Compound; Space group; Theory; Result
NaTiO(PO4); Cc; GW (G₀W₀@r2SCAN); calculated energy gap 5.68 eV
AgCuS₂Tl₂; P2₁/m; r2SCAN, of the electrons alone, at long wavelengths; "index of refraction 3.288; birefringence δ 0.499"
Al₂CoLi; Fm-3m; DFT (PBEsol); ΔEf -0.38 eV per atom
CdP₄; P2₁/c; hybrid DFT (HSE06); net spin moment 0.00 μB per atom